First-principles data

When TaMoN2 in P-6 is calculated with MACE-MPA-0 (machine-learned potential), the V/N is 11 A^3/atom. We ran EAM (force field) on TaW intermetallic in Cmmm, no. 65 ([010] axis strained uniaxially by +2%) and found that its V/N is 17 A^3/atom. We ran revPBE on tetragonal PbTiO3 in P4mm, no. 99 ([001] axis strained uniaxially by -0.8%) and found that its energy relative to the unstrained structure is 0.178 meV/atom and its tension-positive uniaxial stress is -0.271 GPa. When the lead cadmium hydride PbCdH4 in P4/mmm, no. 123 is calculated with PET-MAD-S 1.6 (machine-learned potential), the V/N is 12 A^3/atom.